Simulation summary

formula; space group; theory; result
Rh2CrSb; No. 139; r²SCAN; "L* 81; CIE a* 2; b* value 6; CIELAB chroma 6"
LiTl3U2Se6; No. 12; r²SCAN+rVV10; degree of transport spin polarisation 100 %
RbNaPuO3; P21/m; r²SCAN shifted to the HSE06 gap; "E_onset (direct absorption, α = 1/μm) 3.24 eV; calculated absorption onset energy minus bandgap 0.06 eV; E_onset (direct absorption, α = 10/μm) 4.10 eV; α_direct at λ = 589 nm 0.00 per μm; theoretical maximum power conversion efficiency of a 0.5 μm thick solar cell from direct absorption 2.1 %"
In2NpBr4Cl2; No. 12; r²SCAN+rVV10; cell volume per atom 32.4 Å³ per atom